Task: estimate the MS-B86bl result for Nb4ZnC2P in P-6m2.
Answer: density of states within about 0.4 eV of the Fermi level 0.320 states/eV per atom

Task: estimate the PET-OMat-S (machine-learned potential) result for Se substituting for As (site 2 of 2) in Ba2GeAs2 in P21/c (1 in 16).
Answer: substitution energy -1.07 eV

Task: estimate the LDA result for substitutional Br on the Te site in Ga2S2Te in I41md (1 in every 6 substituted) (remark: doubtful).
Answer: net spin moment of the cell 0.000 μB and largest spin moment on one atom 0.000 μB

Q: What does r2SCAN+D3(BJ) give for a sheet of WMoS2Se2 in Pmc21 (2 layers)?
A: The electron affinity is 4.01 eV.

Task: estimate the PBEsol result for Zr5NO2 in C2/c.
Answer: density of states within about 0.4 eV of the Fermi level 0.501 states/eV per atom, shear modulus (Hill average) 109.8 GPa, Young's modulus (Hill average) 275.3 GPa, Poisson's ratio (Hill average) 0.254, longitudinal speed of sound in a polycrystal 6.841 km/s and transverse speed of sound in a polycrystal 3.927 km/s

Task: estimate the HSE06 result for Ta4SiSe8 in F-43m.
Answer: calculated band gap 0.00 eV

Task: estimate the r2SCAN+rVV10 result for BaLa2FeS5 in I4/mcm.
Answer: calculated widest gap near the Fermi level 0.215 eV and calculated gap between filled and empty levels 0.082 eV

Task: estimate the PBEsol result for Ba3ScTi2O9 in P-3m1.
Answer: transverse speed of sound in a polycrystal 3.933 km/s and elastic Debye temperature 551.8 K